chemisorbed oxygen on Pd(111) with -3% lattice strain was studied in HSE06 (VASP), where its O adsorption energy at 1/4 ML equals -0.782 eV, its O adsorption energy from 1/4 to 1/2 ML equals -0.146 eV, its O adsorption energy from 1/2 to 1 ML equals 1.60 eV and its change in work function at 1/4 ML equals 0.52 eV.
O/Ir/Ir/Pt(111) at +0.6% strain was studied in HSE06 (our DFT code), where its O adsorption energy at 1/4 ML equals -1.49 eV and its change in work function at 1/4 ML equals 0.01 eV.
oxygen on a monolayer of Pt on Re on Ru(0001) at +8.5% strain was studied in BEEF-vdW (Quantum ESPRESSO, free layers: 2, layers: 4), where its O adsorption energy at 1/4 ML equals -0.898 eV, its O adsorption energy from 1/4 to 1/2 ML equals -0.256 eV, its O adsorption energy from 1/2 to 1 ML equals 0.744 eV and its upright O vibration at 1/4 ML equals 423 cm⁻¹.
O/Ir/Ir/Pd(111) at +0.6% strain was studied in the mean of r²SCAN and BEEF-vdW, where its O adsorption energy at 1/4 ML equals -1.81 eV, its O adsorption energy from 1/4 to 1/2 ML equals -1.48 eV, its O adsorption energy from 1/2 to 1 ML equals -0.768 eV, its change in work function at 1/4 ML equals 0.11 eV, its upright O vibration at 1/4 ML equals 417 cm⁻¹ and its energy of swapping the top two layers under oxygen equals 0.00 eV/atom.
O/Ir(1 ML)/Re(0001) was studied in PET-MAD (a learned potential), where its O adsorption energy at 1/4 ML equals -2.56 eV, its O adsorption energy from 1/4 to 1/2 ML equals -2.06 eV, its O adsorption energy from 1/2 to 1 ML equals -0.842 eV and its upright O vibration at 1/4 ML equals 450 cm⁻¹.
Within the mean of r²SCAN and BEEF-vdW, oxygen on a monolayer of Ni on Ni on Co(0001) at +3% strain is found to have a O adsorption energy at 1/4 ML of -2.59 eV, a O adsorption energy from 1/4 to 1/2 ML of -1.72 eV, a O adsorption energy from 1/2 to 1 ML of -0.309 eV and an energy of swapping the top two layers under oxygen of 0.00 eV/atom.
oxygen on Ni(111) at -4.8% strain was studied in PET-MAD (a learned potential), where its O adsorption energy at 1/4 ML equals -3.32 eV, its O adsorption energy from 1/4 to 1/2 ML equals -2.02 eV, its O adsorption energy from 1/2 to 1 ML equals 0.0926 eV and its upright O vibration at 1/4 ML equals 588 cm⁻¹.
chemisorbed oxygen on Rh(111) with +3.5% lattice strain was studied in the mean of r²SCAN and BEEF-vdW, where its O adsorption energy at 1/4 ML equals -2.10 eV, its O adsorption energy from 1/4 to 1/2 ML equals -1.67 eV, its O adsorption energy from 1/2 to 1 ML equals -1.20 eV and its energy of swapping the top two layers under oxygen equals 0.00 eV/atom.
Within PET-MAD (a learned potential), chemisorbed O on 1 ML of Al on V-covered Ru(0001) is found to have a O adsorption energy at 1/4 ML of -5.18 eV, a O adsorption energy from 1/4 to 1/2 ML of -5.16 eV, a O adsorption energy from 1/2 to 1 ML of -5.64 eV and a upright O vibration at 1/4 ML of 415 cm⁻¹.
adsorbed oxygen on a single-layer Zn skin on Re(0001) (slab strained by +3%) was studied in PET-MAD (a learned potential), where its O adsorption energy at 1/4 ML equals -3.35 eV, its O adsorption energy from 1/4 to 1/2 ML equals -3.34 eV, its O adsorption energy from 1/2 to 1 ML equals -1.46 eV and its upright O vibration at 1/4 ML equals 355 cm⁻¹.
Within PET-MAD (a learned potential), chemisorbed oxygen on Ir(111) with -2% lattice strain is found to have a O adsorption energy at 1/4 ML of -2.68 eV, a O adsorption energy from 1/4 to 1/2 ML of -2.27 eV, a O adsorption energy from 1/2 to 1 ML of -0.859 eV and a upright O vibration at 1/4 ML of 516 cm⁻¹.
oxygen on Al(111) at -4% strain was studied in BEEF-vdW (VASP, free layers: 2, k points: 12, layers: 4), where its O adsorption energy at 1/4 ML equals -4.25 eV, its O adsorption energy from 1/4 to 1/2 ML equals -4.24 eV, its O adsorption energy from 1/2 to 1 ML equals -4.48 eV, its change in work function at 1/4 ML equals 0.20 eV and its upright O vibration at 1/4 ML equals 416 cm⁻¹.
oxygen on a monolayer of Cu on Ni(111) at -2.5% strain was studied in PET-MAD (a learned potential), where its O adsorption energy at 1/4 ML equals -2.30 eV, its O adsorption energy from 1/4 to 1/2 ML equals -0.684 eV, its O adsorption energy from 1/2 to 1 ML equals 1.11 eV and its upright O vibration at 1/4 ML equals 530 cm⁻¹.
Within the mean of r²SCAN and BEEF-vdW, adsorbed oxygen on a single-layer Co skin on Re(0001) (slab strained by -3%) is found to have a O adsorption energy at 1/4 ML of -2.96 eV, a O adsorption energy from 1/4 to 1/2 ML of -2.22 eV, a O adsorption energy from 1/2 to 1 ML of -1.36 eV and an energy of swapping the top two layers under oxygen of 0.007 eV/atom.
oxygen on a monolayer of Ru on Zn on Ag(111) at -2% strain was studied in PET-MAD (a learned potential), where its O adsorption energy at 1/4 ML equals -4.70 eV, its O adsorption energy from 1/4 to 1/2 ML equals -4.01 eV, its O adsorption energy from 1/2 to 1 ML equals -3.33 eV and its upright O vibration at 1/4 ML equals 489 cm⁻¹.
O* on the Ti monolayer of Ti/Rh/Ir(111) with +0.8% applied strain was studied in PET-MAD (a learned potential), where its O adsorption energy at 1/4 ML equals -6.50 eV, its O adsorption energy from 1/4 to 1/2 ML equals -6.50 eV, its O adsorption energy from 1/2 to 1 ML equals -5.82 eV and its upright O vibration at 1/4 ML equals 515 cm⁻¹.
Within BEEF-vdW (VASP), O on Rh–Zn–Rh(111) under -2% strain is found to have a O adsorption energy at 1/4 ML of -1.88 eV, a O adsorption energy from 1/4 to 1/2 ML of -1.04 eV, a O adsorption energy from 1/2 to 1 ML of -0.269 eV, a change in work function at 1/4 ML of 0.36 eV and a upright O vibration at 1/4 ML of 526 cm⁻¹.
Within PET-MAD (a learned potential), O* on the Li monolayer of Li/Ag/Mg(0001) with -4.9% applied strain is found to have a O adsorption energy at 1/4 ML of -4.86 eV, a O adsorption energy from 1/4 to 1/2 ML of -4.26 eV, a O adsorption energy from 1/2 to 1 ML of -2.44 eV and a upright O vibration at 1/4 ML of 203 cm⁻¹.
Within BEEF-vdW (Quantum ESPRESSO), O/Co(0001) is found to have a O adsorption energy at 1/4 ML of -2.62 eV, a O adsorption energy from 1/4 to 1/2 ML of -1.65 eV, a O adsorption energy from 1/2 to 1 ML of -0.893 eV, a change in work function at 1/4 ML of 0.68 eV and a upright O vibration at 1/4 ML of 497 cm⁻¹.
Within r²SCAN (VASP, free layers: 2, layers: 4), chemisorbed oxygen on Sc(0001) with -3% lattice strain is found to have a O adsorption energy at 1/4 ML of -6.59 eV, a change in work function at 1/4 ML of -0.07 eV and a upright O vibration at 1/4 ML of 324 cm⁻¹.
chemisorbed O on 1 ML of V on Ru-covered Os(0001) was studied in PET-MAD (a learned potential), where its O adsorption energy at 1/4 ML equals -6.71 eV, its O adsorption energy from 1/4 to 1/2 ML equals -6.17 eV, its O adsorption energy from 1/2 to 1 ML equals -5.35 eV and its upright O vibration at 1/4 ML equals 520 cm⁻¹.
chemisorbed oxygen on Re(0001) with +6.5% lattice strain was studied in the mean of r²SCAN and BEEF-vdW, where its O adsorption energy at 1/4 ML equals -3.92 eV, its O adsorption energy from 1/4 to 1/2 ML equals -3.77 eV, its O adsorption energy from 1/2 to 1 ML equals -3.26 eV, its change in work function at 1/4 ML equals 0.10 eV, its upright O vibration at 1/4 ML equals 489 cm⁻¹ and its energy of swapping the top two layers under oxygen equals 0.00 eV/atom.
O/Pt/Pt/Pd(111) at -2% strain was studied in r²SCAN (our DFT code, four layers), where its O adsorption energy at 1/4 ML equals -1.01 eV and its change in work function at 1/4 ML equals 0.03 eV.
Within PET-MAD (a learned potential), O* on the V monolayer of V/Os/Ni(111) with +4% applied strain is found to have a O adsorption energy at 1/4 ML of -6.07 eV, a O adsorption energy from 1/4 to 1/2 ML of -5.58 eV, a O adsorption energy from 1/2 to 1 ML of -4.43 eV and a upright O vibration at 1/4 ML of 572 cm⁻¹.